First-principles data

rutile GeO2 (P42/mnm, No. 136), +3% (001) biaxial strain / DFT-PBE / total energy per atom referenced to zero strain: 14.02 meV per atom / mean in-plane stress σ_∥ (positive = tensile): 7.446 GPa
LiBaP (P-62m, No. 189), +1.6% (0001) biaxial strain / MACE-MPA-0 (machine-learned potential) / total energy per atom referenced to zero strain: 2.458 meV per atom / mean in-plane stress σ_∥ (positive = tensile): 0.928 GPa
HfTi3N4 (Cmmm, No. 65), under biaxial strain of +2% in the (001) plane, other dimensions fixed / GFN1-xTB (tight binding) / total energy per atom referenced to zero strain: 12.49 meV per atom / mean in-plane stress σ_∥ (positive = tensile): 9.172 GPa
wurtzite AlSb, uniaxial strain ε = -0.75% along [0001] / PET-OMat-S (machine-learned potential) / total energy per atom referenced to zero strain: 0.472 meV per atom / uniaxial stress (tension positive): -0.677 GPa